Simulation summary

[DFT-HSE06] Y4PtZn2Al (R-3m) (remark: doubtful: it includes the strain energy of another functional's geometry): E_f = -0.7 eV atom⁻¹